First-principles data

Formula & Space group & Functional & Shear modulus [GPa] & Young's modulus [GPa] \\
\hline
OsW2N & P-6m2 & DFT-r2SCAN & 227 & 570 \\